crystal & system & theory & result \\
\hline
reaction of Pt(CH3O)2F4 with CH3OH to form Pt(CH3O)3F3 and HF in the gas phase & - & ωB97X-D3(BJ) & transition-state entropy relative to the separated reactants at 298 K and 1 bar for the triplet pathway -141.9 J/(mol K); ΔZPE‡ relative to separated reactants (triplet path) -3.2 kJ/mol \\
the gas-phase protolysis AlCl3 + PH3 → Al(PH2)Cl2 + HCl & - & ωB97X-D3(BJ) & Δ‡S at 298 K and 1 bar (singlet PES, referenced to separated reactants) -139.5 J/(mol K); zero-point energy correction to the activation enthalpy from separated reactants (singlet pathway) -2.8 kJ/mol \\
reaction of SiH(CH3)3 with H2 to form SiH2(CH3)2 and CH4 in the gas phase & - & ωB97X-D3(BJ) & Δ‡S at 298 K and 1 bar (singlet PES, referenced to separated reactants) -111.5 J/(mol K); zero-point energy correction to the activation enthalpy from separated reactants (singlet pathway) 11.4 kJ/mol \\
insertion Pt(CH3)2(CO)2(g) + SiF2(g) → Pt(SiF2CH3)(CH3)(CO)2(g) & - & ωB97X-D3(BJ) & Δ‡S at 298 K and 1 bar (singlet PES, referenced to separated reactants) -184.4 J/(mol K); zero-point energy correction to the activation enthalpy from separated reactants (singlet pathway) 5.6 kJ/mol \\
gas-phase protolysis Rh(EtCp)(CO)2 + CH3OH → Rh(CH3O)(CO)2 + EtCpH & EtCpH: 1-ethylcyclopentadiene & ωB97X-D3(BJ) & Δ‡S at 298 K and 1 bar (singlet PES, referenced to separated reactants) -171.3 J/(mol K); zero-point energy correction to the activation enthalpy from separated reactants (singlet pathway) -7.9 kJ/mol \\
insertion GeCl4(g) + SiHCl(g) → GeCl3SiHCl2(g) & - & ωB97X-D3(BJ) & Δ‡S at 298 K and 1 bar (singlet PES, referenced to separated reactants) -154.6 J/(mol K); zero-point energy correction to the activation enthalpy from separated reactants (singlet pathway) 5.5 kJ/mol \\